Calculated properties

- rhombohedral Ta$_3$TiC$_4$ (R-3m), (11-20) facet, 7.8 Å film: r2SCAN mean NN distance 2.121 Å, slab thickness between the outermost nuclei 6.314 Å, minimum atomic pair distance r$_{min}$ 2.053 Å
- YNiP2 (I-4m2), (100) surface, 5.7 Å film: r2SCAN mean NN distance 2.338 Å, slab thickness between the outermost nuclei 3.901 Å, minimum atomic pair distance r$_{min}$ 2.141 Å
- Nb2RuTe4, (110) film, about 11 Å thick (on the ordered crystal's own axes), with Se for the outermost Te: PBEsol mean NN distance 2.612 Å, thickness excluding van der Waals radii 9.303 Å, minimum distance d$_{min}$ from a substitution site to any atom in the rest of the slab 2.474 Å
- monoclinic ordered ZrS$_{0.5}$SeTe$_{0.5}$ (Cm), free-standing 2D crystal, 2 layers: r2SCAN+D3(BJ) mean NN distance 2.658 Å, thickness excluding van der Waals radii 9.862 Å, average layer-to-layer distance 6.407 Å
- monoclinic V$_2$Au (C2/m), (001) facet, 17.7 Å film: r2SCAN mean NN distance 2.552 Å, slab thickness between the outermost nuclei 16.43 Å, minimum atomic pair distance r$_{min}$ 2.474 Å
- hexagonal BaZnSn (P6$_3$/mmc), (11-20) facet, 9.3 Å film: r2SCAN mean NN distance 2.883 Å, slab thickness between the outermost nuclei 7.139 Å, minimum atomic pair distance r$_{min}$ 2.559 Å
- rhombohedral Ti$_4$Ru (R-3m), (10-10) facet, 5.1 Å film: r2SCAN mean NN distance 2.502 Å, slab thickness between the outermost nuclei 4.127 Å, minimum atomic pair distance r$_{min}$ 2.357 Å
- trigonal RbScHgBr$_6$ (P312), (11-20) facet, 10.6 Å film: HSE06 mean NN distance 2.658 Å, slab thickness between the outermost nuclei 10.64 Å, minimum atomic pair distance r$_{min}$ 2.441 Å
- orthorhombic VCoSi (Pnma), (001) facet, 6.8 Å film: r2SCAN mean NN distance 2.313 Å, slab thickness between the outermost nuclei 5.359 Å, minimum atomic pair distance r$_{min}$ 2.234 Å
- cubic EuHg (Pm-3m), (110) facet, 13.4 Å film: PBEsol mean NN distance 3.238 Å, slab thickness between the outermost nuclei 10.75 Å, minimum atomic pair distance r$_{min}$ 3.203 Å
- rhombohedral Hf$_2$TiNbN$_4$ (R3m), (11-20) facet, 4.7 Å film: r2SCAN mean NN distance 2.088 Å, slab thickness between the outermost nuclei 3.332 Å, minimum atomic pair distance r$_{min}$ 1.986 Å
- tetragonal Pd$_4$Au$_5$ (I4/mmm), (100) facet, 17.0 Å film: r2SCAN mean NN distance 2.792 Å, slab thickness between the outermost nuclei 15.63 Å, minimum atomic pair distance r$_{min}$ 2.752 Å
- CoPTe (Pmn21), (100) surface, 5.4 Å film: r2SCAN mean NN distance 2.247 Å, slab thickness between the outermost nuclei 4.166 Å, minimum atomic pair distance r$_{min}$ 2.113 Å
- monoclinic KTlO (C2/m), (010) facet, 7.2 Å film: HSE06 mean NN distance 2.388 Å, slab thickness between the outermost nuclei 6.022 Å, minimum atomic pair distance r$_{min}$ 2.216 Å
- tetragonal RhCoNiAl$_3$ (P4mm), (110) facet, 8.2 Å film: PBEsol mean NN distance 2.434 Å, slab thickness between the outermost nuclei 6.394 Å, minimum atomic pair distance r$_{min}$ 2.347 Å
- trigonal MgCd$_2$Se$_2$Te (P3m1), (11-20) facet, 4.4 Å film: HSE06 mean NN distance 2.573 Å, slab thickness between the outermost nuclei 3.088 Å, minimum atomic pair distance r$_{min}$ 2.492 Å